{"compound": "Ti3GeO8", "space_group": "C222", "method": "LAK", "remark": "doubtful: it includes the strain energy of another functional's geometry", "formation energy referenced to the I41/amd phases of TiO2 and GeO2 [meV/atom]": 7.274}